Simulation summary

ordered K1.5Na0.5MgSiO4 (space group Pca21, no. 29) by HSE06 → calculated min. direct gap 5.59 eV
LaYGa2O6 (space group Pmc21) by HSE06 → calculated VBM–CBM gap 5.43 eV
BPH4 (space group Amm2, no. 38) by G₀W₀@r2SCAN → calculated Eg,dir − Eg (G0W0, no excitonic effects) 0.07 eV
KSbO3-type Bi3Os3O11 by r²SCAN → average volume per atom 12.0 Å^3/atom
PtSnO4 (space group I41md, no. 109) by r²SCAN → average volume per atom 11.5 Å^3/atom
AgBiO2 (space group Pca21) by optB86b-vdW → average volume per atom 16.4 Å^3/atom
ordered Ta0.5Nb0.5Mo (space group Fm-3m, no. 225) by r²SCAN → G 79 GPa, Young modulus 212 GPa
Tl2ZnTe2 (space group Ibam, no. 72), (010) face by r²SCAN → γ_surf 0.11 J/m²